Task: estimate the LAK on r²SCAN geometries result for a Ga atom (neighbours O at 1.79, 1.80 and 1.85 Å; H at 1.68 Å; nearest metal Zn at 2.96 Å; 1.64 Å from the defect) at an O vacancy holding one H (charge +1; as H on metal; the missing O was bonded to 2 In, 1 Ga and 1 Zn; nearest metals Ga at 1.6 Å, Zn at 2.0 Å, In at 2.2 Å, In at 2.6 Å and Zn at 3.3 Å) in a-InGaZnO₄ (cooling rate 3 K/ps) (remark: such values missed their lab check; a learned potential made the glass).
Answer: ⁷¹Ga quadrupolar coupling constant C_Q 21.7 MHz and quadrupolar asymmetry 0.82